Computed values

Q: What does harmonic transition-state theory on rev-vdW-DF2 give for the reaction Ir(cod)(Cp)* → Ir(cyclo[CCH2CH2CHCHCH2CH2CH])(Cp)* + H* on Ir(211) precovered with 7.7 O per nm² (1.82 nm² cell, cod: 1,5-cyclooctadiene) (remark: this method missed its lab check on clean surfaces' barriers; the barrier may be too high, as the path starts above the reactants' lowest state; the barrier may be too low, as DFT didn't follow the whole path; any barrier to entering the layer is left out; DFT didn't follow the whole path; may be too fast, as any rise to the separated fragments isn't counted)?
A: The common logarithm of the reaction probability per surface collision from the gas phase at 300 °C, layer blocking not included is -1.0.

Q: What does r2SCAN give for a defect pair of antisite Si on the Hf sublattice and substitutional N on the O site in HfSiO₄ (hafnium silicate) (I4₁/amd) (charge 0, Cs symmetry, local vibrational mode: the highest of 3, mainly a stretch of Si-N, in a phonon gap) (remark: its lab check passed, but had no case like this; may depend on the cell's size and k-points)?
A: The ν_harm is 811 cm⁻¹, the harmonic vibrational frequency with the defect's ¹⁴N replaced by ¹⁵N is 795 cm⁻¹ and the wavenumber ν̃ in the harmonic approximation (Si-30 replacing one Si-28 atom 1.77 Å away from the defect's N) is 807 cm⁻¹.

Task: estimate the RPBE//rev-vdW-DF2 result for the reaction Mo((CH3)3CN)2Cl2* → Mo((CH3)3CN)Cl2* + (CH3)3CN* on Mo(110) precovered with 9.1 CO per nm² (slab area 1.75 × 10⁻¹⁴ cm² per cell) (remark: the barrier may be far too high, as the path may not begin at the reactant's lowest pose; the surface itself rearranges; the layer rearranges into a higher form than its reference, and a lower one may exist; the clean surface was searched harder than the layer; only an estimate, as no saddle converged).
Answer: TS energy shift, covered minus clean surface, gas-referenced 4.78 eV

Task: estimate the PBE0-D3(BJ)/SMD//B3LYP-D4 result for the aqueous cleavage of the Si-Si bond of SiH2(OH)-SiH3 (a cluster model of silicon) by F⁻ with NH4⁺ (3 further explicit waters, etchant at 1 mol/L, its parts already together, an alternative to the lowest path found, associative path) (remark: this method missed its lab check).
Answer: ΔG‡(25 °C, largest rise from reactants or any earlier minimum) 67.1 kJ mol⁻¹

Q: What does r2SCAN+rVV10 give for the reaction O-GaEt2* + OH → O-GaEt(CH2CH2)* + H2O (hydrogen abstraction by a radical; following O-H* + GaEt3 → O-GaEt2* + C2H6; the grafted Ga is bonded to one O and one OH of the surface) on (101) surface of α-cristobalite SiO₂ with 4.9 Q³ silanols per nm² (simulation box cross-sectional area: 1.63 nm2) (remark: not checked against measurements; no saddle was found)?
A: The forward barrier relative to the initial state of the path is 0.00 eV and the overall barrier for reaction and desorption, taken as the largest uphill energy difference from any earlier to any later state is 0.58 eV.

Q: What does r2SCAN+rVV10 give for the reaction Si-H* + VOCl3 → Si-VOCl2* + HCl (ligand exchange on a hydrogen-ended surface) on H-saturated Si(100)-(2×1) dimer surface, one H per dimer atom (slab model with a 1.18 nm² lateral cell) (remark: not checked against measurements)?
A: The activation energy from the adsorbed state is 1.37 eV, the E_TS − E(separated reactants) is 0.99 eV and the reverse activation energy from the adsorbed products is 0.15 eV.

Task: estimate the r2SCAN result for Mn interstitial in a-InGaZnO₄ (charge state +3, averaged over the lowest-energy site in each cell) (remark: a learned potential made the glass).
Answer: q_Bader(Mn) 1.78 e and total spin magnetic moment 4 μB

Task: estimate the harmonic transition-state theory on RPBE//rev-vdW-DF2 result for the reaction Ti(N(CH3)2)3(Cp)* → Ti(N(CH3)2)2(Cp)* + N(CH3)2* on Si-terminated C54-TiSi2(111) precovered with 7.7 CH3 per nm² (slab area 1.82 × 10⁻¹⁴ cm² per cell) (remark: the surface itself rearranges; an adsorbed state may be short-lived; the barrier may be too high, as the path starts above the reactants' lowest state; the layer rearranges into a higher form than its reference, and a lower one may exist; may be too fast, as any rise to the separated fragments isn't counted; the reactant is unbound in this method, so this means little).
Answer: log10 k_fwd (s⁻¹) at 200 °C -23.8, log10 k_fwd (s⁻¹) at 300 °C -17.6 and log10 k_fwd (s⁻¹) at 400 °C -13.2

Q: What does harmonic transition-state theory on rev-vdW-DF2 give for the reaction Ru(C6H6)(chd)* → Ru(C6H6)* + chd* on Ru(10-15) precovered with 5.9 O per nm² (1.69 nm² cell, chd: 1,3-cyclohexadiene) (remark: this method missed its lab check on clean surfaces' barriers; the barrier may be far too high, as the path may not begin at the reactant's lowest pose; the layer rearranges into a higher form than its reference, and a lower one may exist; the search may have missed a lower arrangement of the layer; no saddle was found on the path; may be too fast, as any rise to the separated fragments isn't counted)?
A: The common logarithm of the reaction probability per surface collision from the gas phase at 300 °C, layer blocking not included is 0.0.

Q: What does r2SCAN give for a defect pair of substitutional Be on the Ga site and substitutional B on the Ga site in wurtzite gallium nitride (charge 0, Cs symmetry, local vibrational mode: the 4th highest of 11) (remark: may lie within the host's longitudinal optical band)?
A: The change in harmonic wavenumber when the defect's boron-11 atom is replaced by boron-10 is 13.5 cm⁻¹.

Q: What does HSE06 give for Nb on Hf's site next to Sc on Hf's site in monoclinic HfO2 (P21/c) (charge -1, spin 1/2, about C1 symmetry, nucleus: Hf with 7 O at 2.05 to 2.26 Å, 3.29 Å from the atom with the most spin) (remark: hardly checked against measurements for such a metal; the isotropic part lacks core polarization)?
A: The hafnium-177 hyperfine interaction tensor eigenvalue closest to zero is 7.52 MHz, the ¹⁷⁷Hf principal hyperfine coupling constant (middle by magnitude) is 7.87 MHz and the principal component of A(¹⁷⁷Hf) with the largest absolute value is 8.59 MHz.

Q: What does ωB97X-D3(BJ) give for the reactant-side complex (gas-phase protolysis, MoCl₄ + PH₃ → Mo(PH₂)Cl₃ + HCl) (total spin 1)?
A: The H–Cl distance (bond formed in the reaction) is 3.44 Å and the Mayer bond order of the new H–Cl bond made by the reaction is 0.00.